Calculated properties

| Compound | Symmetry | System | Theory | Remark | Result |
|---|---|---|---|---|---|
| tetragonal anhydrous cadmium sulfate (CdSO4) | #82 | - | hybrid DFT (HSE06) | - | calculated band gap 5.50 eV |
| tetragonal CaZr2Ir2 intermetallic | #139 | - | LAK | - | formation energy -0.84 eV per atom |
| tetragonal SrRhSn intermetallic | #129 | - | HISS | - | calculated band gap 0.00 eV |
| cubic rubidium potassium sulfide RbKS | #216 | - | DFT (r2SCAN) | without LO-TO splitting | highest zone-center phonon frequency 156 cm⁻¹ |
| HfTaNb2Ge2 | I4mm | - | hybrid DFT (HSE06) | - | calculated band gap 0.00 eV |
| tetradymite Te2Bi2S | - | - | rVV10 | - | formation energy -0.34 eV per atom |
| hexagonal NaGeSb | #186 | -1% (0001) biaxial strain | PET-OMat-S (machine-learned potential) | - | energy relative to the unstrained cell 1.226 meV/atom; mean in-plane stress, positive in tension -0.690 GPa |
| orthorhombic Sr2AuZn intermetallic | #38 | - | HISS+SOC | - | density of states within about 0.2 eV of the Fermi level 0.537 states/eV per atom; mean Fermi velocity 4.675 10⁵ m/s |
| orthorhombic magnesium beryllium selenide MgBeSe2 | #26 | - | DFT (PBEsol) | - | volume 21.2 Å³ per atom |
| tetragonal Zr2Cu2Ag2InAl | #115 | cell parameters taken from Zr2Pd2Ag2InAl | DFT (r2SCAN) | - | mean distance to the nearest neighbour 2.821 Å; mean distance from the Cu site to its 14 nearest neighbours 3.041 Å |
| monoclinic Pb3CdSSe3 | #8 | - | DFT (PBEsol) | - | lowest optical phonon at the zone centre (negative if imaginary) 47.24 cm⁻¹ |
| rhombohedral thallium cadmium lead bromide Tl2CdPbBr6 | #146 | - | DFT (PBEsol) | - | mean electron effective mass 0.41 electron masses |
| rhombohedral cesium silver chloride Cs2AgCl | #160 | - | DFT (PBEsol) | - | static dielectric constant 6.8 |
| L12 Ni3Ge | - | -0.8% uniaxial deformation along [111] | DFT (PBEsol) | without LO-TO splitting | highest zone-center phonon frequency 303 cm⁻¹ |
| triclinic ScTeSe | #1 | - | BEEF-vdW | - | volume 25.1 Å³ per atom |
| orthorhombic Ta3NbRu6 intermetallic | #38 | - | DFT (r2SCAN) | - | mean distance from Nb to its 8 nearest neighbours 2.684 Å |
| trigonal Pb5CdS5Se | #156 | -1% uniaxial deformation along [0001] | DFT-LDA | - | volume 24.0 Å³ per atom |
| Ag5Zn | Pmmm | - | DFT-LDA | - | formation energy -0.02 eV per atom |
| tetragonal Sr2Ca2Ru4SiGe3 | #107 | +1.6% (001) biaxial strain | DFT (r2SCAN) | without LO-TO splitting | highest zone-center phonon frequency 353 cm⁻¹ |
| tetragonal AgY2 intermetallic | #123 | cell parameters taken from MgY2 | DFT (r2SCAN) | - | mean distance to the nearest neighbour 3.300 Å; mean distance from the Ag site to its 13 nearest neighbours 3.411 Å |
| trigonal Ga3N2As | #156 | - | DFT (PBEsol) | - | volume 14.7 Å³ per atom |
| monoclinic zinc fluorotitanate (ZnTiF6) | #12 | - | DFT (r2SCAN) | - | volume 13.6 Å³ per atom |
| LaOs2Si2 | I4/mmm | - | LDA+U+SOC | - | calculated band gap 0.00 eV |
| rhombohedral niobium tungsten oxide Nb3WO6 | #146 | - | DFT (r2SCAN) | - | density of states within about 0.4 eV of the Fermi level 0.613 states/eV per atom |